Simulation summary

We ran r2SCAN meta-GGA on hydrogen interstitial in a-Ga2O3 (charge -1, as a hydroxyl whose O is bonded to Ga at 1.92 Å, Ga at 2.06 Å, with the next O 1.85 Å from H) (remark: a learned potential made the glass; this method's wavenumbers just missed their lab check) and found that its harmonic O-H stretch wavenumber is 3423 cm-1, its O-H bond length is 0.981 Å and its Bader charge of H is 0.61 e.

We ran ωB97M-V//ωB97X-D3(BJ) on the gas-phase dissociative ionization e⁻ + SnH2Cl → SnH2 + Cl⁺ + 2 e⁻ (remark: not checked against measurements) and found that its thermochemical threshold energy at 0 K is 15.84 eV.

We ran a mean-field microkinetic model on RPBE//rev-vdW-DF2 (worse than guessing on published processes) on three-reactant thermal ALD of molybdenum on the Mo(111) facet, with a MoCl5 dose, then an O2 dose, then a H2 dose (doses: 10 Pa for 2 s then 100 Pa for 10 s then 100 Pa for 10 s, with 5 s purges) (remark: this model missed its lab check; saturation is unsure, as dense layers rebuild the surface; no growth of Mo, with solid Mo4O11 favoured; that may be false, as this functional puts deposition too far uphill; not yet steady; the outcome rests on a by-product's vapour pressure, which is very unsure) and found that its net Mo growth per cycle (300 °C) is -0.056 atoms/nm².

We ran DD-PBE0 on HSE06 geometries on a C interstitial defect neighboring a substitutional Sb impurity in diamond cubic Si (space group Fd-3m, cubic) (charge +2, spin 1/2, about Cs symmetry, nucleus: Si with 1 C at 1.77 Å and 2 Si at 2.29 Å, 1.77 Å from the atom with the most spin) and found that its net spin on the atom (in its Voronoi cell) is 0.010 electrons.

When a Zn atom (bonded to 4 O; 3.08 Å from the defect) at interstitial H (charge -1; as H on metal; nearest metals Zn at 1.8 Å, In at 1.9 Å, Zn at 3.0 Å, Zn at 3.1 Å and In at 3.2 Å) in amorphous In-Ga-Zn oxide (In:Ga:Zn = 4:2:3) is calculated with LAK on r2SCAN geometries (remark: such values missed their lab check; a learned potential made the glass; usually not the lowest form at this charge), the quadrupole coupling C_Q of ⁶⁷Zn is -13.6 MHz.

We ran r2SCAN+rVV10 on a free-standing (110) slab of polar orthorhombic (Pca21) HfO2 with 8 cation layers (polar axis c, at +1.5% biaxial strain, bare) (remark: not checked against measurements) and found that its polar displacement in the film's middle as a share of the bulk's (along the bulk's direction) is 97 %, its polar displacement of the cations relative to the anions in the film's middle (in-plane magnitude) is 0.264 Å and its polar displacement of the cations relative to the anions in the film's middle (out-of-plane magnitude) is 0.000 Å.

We ran ωB97X-D3(BJ) on gaseous SnF2(NH2)⁻ (singlet, anion of: amidodifluorotin) and found that its Hirshfeld charge on the Sn atom is 0.16 e, its least positive Hirshfeld charge on one F atom is -0.42 e, its most positive Hirshfeld charge on one F atom is -0.41 e and its Hirshfeld charge on the amido ligand is -0.33 e.

When vanadium on the Si site in β-Si3N4 (in its lowest form at each charge) is calculated with HSE06 hybrid DFT (remark: the supercell may bias an open shell's anisotropy; not checked against measurements), the change in formation energy at a hydrostatic volume change of -1.5% (charge -1, Fermi level at the valence band top) is 204 meV, the change in formation energy at a hydrostatic volume change of +1.5% (charge -1, Fermi level at the valence band top) is -204 meV, the change in formation energy at -2% biaxial strain in the (001) plane (charge -1, Fermi level at the valence band top) is 294 meV, the change in formation energy at +2% biaxial strain in the (001) plane (charge -1, Fermi level at the valence band top) is -369 meV, the change in formation energy at -1% strain under uniaxial stress along [100] in the most favourable orientation (charge -1, Fermi level at the valence band top) is 10 meV and the change in formation energy at +1% strain under uniaxial stress along [100] in the most favourable orientation (charge -1, Fermi level at the valence band top) is -98 meV.

When Ta on the Hf site neighboring C on the O site in ordered Hf0.5Zr0.5O2 (space group Pc, monoclinic) (polar orthorhombic phase, Hf and Zr in alternate (001) planes, charge -1, at a 4-fold site of O, C1 symmetry, local vibrational mode: the only one, mainly a stretch of Ta-C) is calculated with RPBE at r2SCAN's lattice (remark: its lab check passed, but had no case like this), the harmonic wavenumber is 908 cm-1.

When interstitially incorporated Ru in H-containing amorphous SiOCN (11% H) (charge +1, Fermi level at mid-gap, mean over cells' lowest sites) is calculated with PBEsol on r2SCAN geometries (remark: not checked against measurements; the glass is a bond-switching model; this method may prefer other sites), the solution energy (against bulk Ru) is 4.58 eV and the solution energy (against a free Ru atom) is -3.19 eV.

When the reaction Mo(CO)6 → Mo(CO)5* + CO at a full inhibitor layer of benzotriazole (bound by benzotriazole + OH* → C6H4N3* + H2O; 2.1 per nm²), less one molecule per cell, on amorphous SiO2 with 4.1 OH per nm² (1.45 nm² cell) is calculated with r2SCAN+rVV10 (remark: one patch of a glass that a learned potential made; the reference layer relaxed to a lower form; the slab has a lower form), the reacting Mo-O distance at the transition state is 2.72 Å and the reacting Mo-C distance at the transition state is 2.84 Å.

When the reaction Ru(cymene)(tmm)* + O* → Ru(cymene)* + CH2C(CH2)CH2O* on Ru(0001) (cymene: p-cymene, tmm: trimethylenemethane) is calculated with rev-vdW-DF2 (remark: this method missed its lab check; the path may rise further; only an estimate, as no saddle converged), the activation barrier from the separately adsorbed reactants is 1.13 eV.

When PtF5/PtSi(011), Si-terminated, axes b < a < c is calculated with rev-vdW-DF2 (remark: this method missed its lab check; some starts fell apart, so it may be short-lived), the adsorption energy (negative if bound) is -6.39 eV and the formation energy (against Pt(s), HF(g) and H2(g)) is 1.47 eV.

We ran r2SCAN-D4//PBE0-D3(BJ) on the gas-phase reaction GaCl2(NHEt) → GaCl2(NH2) + C2H4 (remark: not checked against measurements) and found that its reaction enthalpy at 298 K is 72.8 kJ/mol.

We ran DFT-LDA on wurtzite ZnO with S on 2.08% of the anion sites (stress-free, Zn48O47S cell, single domain) (remark: not checked against measurements) and found that its piezoelectric constant e33 is 1.30 C/m², its piezoelectric constant e31 is -0.67 C/m², its piezoelectric constant e15 is -0.52 C/m² and its piezoelectric constant e31,f of a clamped film is -1.34 C/m².

When In2AuCa (space group Cmcm, orthorhombic) (r2SCAN structure, axes a < c < b) is calculated with r2SCAN + SOC + Boltzmann transport with a constant mean free path (remark: the same calculation in r2SCAN missed its lab check), the ordinary weak-field Hall coefficient at 295 K (negative if electron-like) (field along a) is -3.16 ×10⁻¹⁰ m³/C, the ordinary weak-field Hall coefficient at 295 K (negative if electron-like) (field along b) is 2.94 ×10⁻¹⁰ m³/C, the ordinary weak-field Hall coefficient at 295 K (negative if electron-like) (field along c) is 2.44 ×10⁻¹⁰ m³/C and the ordinary weak-field Hall coefficient at 295 K (negative if electron-like) (averaged over directions) is 0.741 ×10⁻¹⁰ m³/C.

When slip along [010] on the (101) plane of NiSi (space group Pnma, orthorhombic) (between atomic planes 1.36 Å apart, axes b < a < c) is calculated with LDA on r2SCAN geometries (remark: not checked against measurements), the unstable stacking fault energy (also relaxed sideways) is 1514 mJ/m².

When one Fe atom on free-standing pristine monolayer 1H-WS2 (at the transition state for passing through) is calculated with r2SCAN+rVV10, the distance from the sheet's mid-plane is 0.00 Å, the Bader charge of Fe is 0.48 e, the Hirshfeld moment of Fe is 1.70 μB, the net spin moment is 2 μB, the shortest Fe-W distance is 2.23 Å and the shortest Fe-S distance is 2.38 Å.

When the aqueous-phase reaction Ge(SiH3)2(OH)-GeH3 + H2O (Ge–Ge cleavage, SiGe cluster model) (3 further explicit waters, in pure water, associative path) is calculated with ωB97M-V/SMD//B3LYP-D4 (remark: this method missed its lab check), the electronic energy of the third intermediate relative to the separated reactants (with the bond broken and a new group on the center) is 95.3 kJ/mol, the electronic energy of the fourth transition state relative to the separated reactants (H transfer) is 103.7 kJ/mol and the electronic energy of the product complex relative to the separated reactants is -19.0 kJ/mol.

When the reaction Ti(CH3CH(CH2)CH3)F3* + H* → TiF3* + CH3CH(CH3)CH3* on Al-terminated Al3Ti(110) is calculated with r2SCAN+rVV10//rev-vdW-DF2 (remark: this method puts whole depositions too far uphill; may include the slab's own magnetism), the reaction energy (each species adsorbed separately) is -0.03 eV.

When an In vacancy neighboring F on the O site in c-In2O3 (charge -1, spin 1/2, on the In site with 6 O at a mean 2.19 Å, about C1 symmetry, nucleus: In with 6 O at 2.11 to 2.27 Å, 2.27 Å from the atom with the most spin) is calculated with r2SCAN on HSE06 geometries (remark: this charge is never the stable one), the net spin on the atom (in its Voronoi cell) is -0.006 electrons.

We ran transition-state theory on HSE06-D3(BJ)//r2SCAN+rVV10 on the reaction Ru(dmbd)(CO)3 → C9H9O3Ru* + H* (by C-H scission; Ru(dmbd)(CO)3 = tricarbonyl(2,3-dimethylbutadiene)ruthenium) on model native oxide of Mo: a-MoO3, 4.1 OH nm⁻² (1.46 nm² cell, gas at 10 Pa) (remark: r2SCAN+rVV10 missed its lab check on sticking probabilities; an electron probably moves on adsorption; from a constrained structure, not a true saddle; one patch of a glass that a learned potential made; with estimated vibrations) and found that its log10 of the rate constant of the reaction from the adsorbed state in s⁻¹ (250 °C) is 1.4.

We ran B2GP-PLYP-D3(BJ)//ωB97X-D3(BJ) on gaseous GeMe3(O2CH) (name: (formato)trimethylgermane) (remark: not checked against measurements; the ion is at best metastable) and found that its adiabatic electron affinity (the anion is in loosely held pieces) is -0.63 eV and its anion vertical detachment energy (the anion is in loosely held pieces) is 3.08 eV.

When the surface reaction Co(CO)2(NO)_ads → Co(CO)2_ads + NO_ads at the Al/Co-terminated (110) surface of CoAl is calculated with rev-vdW-DF2 (remark: this method puts whole depositions too far uphill), the reaction energy (each species adsorbed separately) is -0.12 eV.

When LaRh2B2C (space group I4/mmm) (r2SCAN structure) is calculated with DFT (PBEsol), the ballistic conductance per area (across the (001) plane) is 0.473 ×10¹⁵ S/m², the ballistic conductance per area (across the (100) plane) is 0.601 ×10¹⁵ S/m², the ballistic conductance per area (across the (110) plane) is 0.577 ×10¹⁵ S/m², the ballistic conductance per area (across the (101) plane) is 0.579 ×10¹⁵ S/m² and the ballistic conductance per area (across the (111) plane) is 0.571 ×10¹⁵ S/m².

We ran harmonic transition-state theory on rev-vdW-DF2 on CH3OH(ads) → CH3(ads) + OH(ads) on δ-Ni2Si(100) with Ni termination, axes b < a < c (remark: this method missed its lab check on barriers) and found that its log10 of the forward rate constant in s⁻¹ (200 °C) is -0.9, its log10 of the forward rate constant in s⁻¹ (300 °C) is 1.4, its log10 of the forward rate constant in s⁻¹ (400 °C) is 3.0, its log10 of the backward rate constant in s⁻¹ (300 °C, per site at unit coverages) is -4.6 and its log10 of the reaction probability per collision from the gas (300 °C) is -7.8.

We ran r2SCAN+rVV10 on Cr_Zr in free-standing monolayer 1T-ZrS2 and found that its most stable charge with Fermi level in mid gap is -1 e.

We ran detailed balance with unit sticking on rev-vdW-DF2 on Al(CH3)3 adsorbed on W(110) (remark: this method missed its lab check on binding energies; some starts fell apart, so it may be short-lived) and found that its log10 of the desorption rate constant in s⁻¹ (200 °C) is -0.7, its log10 of the desorption rate constant in s⁻¹ (300 °C) is 2.8 and its log10 of the desorption rate constant in s⁻¹ (400 °C) is 5.2.

We ran r2SCAN meta-GGA on an O atom (bonded to 1 In, 1 Ga and 1 Zn; 2.99 Å from the defect) at an O vacancy (charge +2; the missing O was bonded to 1 In, 1 Ga and 2 Zn; nearest metals Zn at 1.9 Å, In at 2.4 Å, Zn at 2.8 Å, Ga at 2.8 Å and Ga at 3.6 Å) in a-InGaZnO (In:Ga:Zn = 2:1:1) (remark: not checked against measurements; a learned potential made the glass; includes a lasting rearrangement of the glass; without the cell's charged background, about 0.2 eV higher per unit of positive charge; with the core hole its sign may differ) and found that its initial-state O 1s binding-energy shift (relative to its element's mean in the defect-free film) is 0.07 eV and its initial-state O 1s binding-energy shift (relative to the same atom without the defect) is 0.14 eV.

When Sc-doped ZnO (P63mc, 2.78% of Zn sites substituted, 1.2×10²¹ cm⁻³) (periodic array of neutral dopants, at the undoped r2SCAN lattice, no spin-orbit coupling) is calculated with TASK on r2SCAN geometries (remark: not checked against measurements), the band velocity relative to the undoped band's (corrected for the array's band folding, at the Fermi surface) is 0.99, the spectral weight kept by the unfolded band (at the Fermi surface) is 98 %, the share of the band on Sc (at the Fermi surface) is 1.0 % and the share of the band on the replaced atom before doping (at the Fermi surface) is 1.2 %.

We ran HSE06 hybrid DFT on a native Al interstitial in 2H-AlN (charge +2, spin 1/2, about C3v symmetry, nucleus: Al with 3 N at 1.83 Å and 6 Al at 2.41 Å, part of the defect and with the most spin) (remark: this charge is never the stable one; the isotropic part lacks core polarization) and found that its principal ²⁷Al hyperfine value (smallest in size) is 982 MHz, its principal ²⁷Al hyperfine value (middle in size) is 982 MHz and its principal ²⁷Al hyperfine value (largest in size) is 1127 MHz.

We ran r2SCAN meta-GGA on a Ga atom (bonded to 4 O; 3.37 Å from the defect) at interstitial H (charge -1; as a hydroxyl; nearest metals Ga at 2.5 Å, Ga at 2.5 Å, Ga at 2.7 Å, Ga at 3.0 Å and Ga at 3.1 Å) in amorphous In-Ga oxide (In:Ga = 1:5) (remark: not checked against measurements; a learned potential made the glass; metals trap two of the electrons, and in HSE06 such forms are almost never as stable as charge +1; includes a lasting rearrangement of the glass; without the cell's charged background, about 0.2 eV higher per unit of positive charge; with the core hole its sign may differ) and found that its initial-state Ga 1s binding-energy shift (relative to its element's mean in the defect-free film) is 0.14 eV and its initial-state Ga 1s binding-energy shift (relative to the same atom without the defect) is 0.03 eV.